{"formula": "Si substituted at the Ru position in non-crystalline Ru72B28", "case": "mean over sites", "xc": "r2SCAN", "remark": "not checked against measurements; a learned potential made the glass; some hops differ from the host atom's; sites were chosen for an easy hop of the host's atom", "attractive interaction energy with a neighbouring Ru vacancy (negative if repulsive) [eV]": 0.11}
{"formula": "Zn on Ru's site in amorphous Ru50Zr50", "case": "mean over sites", "xc": "PBEsol on r²SCAN geometries", "remark": "not checked against measurements; a learned potential made the glass; some hops differ from the host atom's; sites were chosen for an easy hop of the host's atom", "attractive interaction energy with a neighbouring Ru vacancy (negative if repulsive) [eV]": -0.13}